Calculated properties

Formula & Space group & System & Theory & Remark & Result \\
\hline
Ca2InAgTe4 & P2/m & - & DFT-PBEsol & - & heat of formation -0.79 eV atom⁻¹ \\
Cs2ZnSi & Cmcm & -2% biaxial strain in the (001) plane & BEEF-vdW & - & average electron effective mass 0.61 m0 \\
Ti2Si2MoC5 & P3m1 & P3m1 order with 12% unlike pairs & DFT-r2SCAN & - & calculated energy gap 0.00 eV \\
SnBa & Cmcm, orthorhombic & - & DFT-r2SCAN & doubtful & N(E) within ~0.2 eV of E$_F$ 0.359 states/eV per atom \\
In$_2$Zn & Fm$\bar{3}$m, cubic & - & PET-OMat-S (machine-learned potential) & - & volume 24.7 Å³ per atom \\
Ge4Sn2S3Se3 & Cm & - & MACE-MPA-0 (machine-learned potential) & doubtful: it relaxed to a cell whose proportions differ from the given one's by over 8% & heat of formation -0.28 eV atom⁻¹ \\
ZrSc$_8$P$_6$ & R$\bar{3}$, rhombohedral & at 1.5 GPa & DFT (LDA) & - & N(E) within ~0.4 eV of E$_F$ 0.519 states/eV per atom \\
AuNaTe$_2$ & C2/m, monoclinic & biaxial ε$_∥$ = +2%, (001) plane & SOGGA & - & N(E) within ~0.2 eV of E$_F$ 0.189 states/eV per atom; Fermi velocity averaged over the Fermi surface 7.922 10⁵ m/s; strain energy 4.154 meV atom⁻¹; ⟨σ$_∥$⟩ (tension positive) 1.110 GPa \\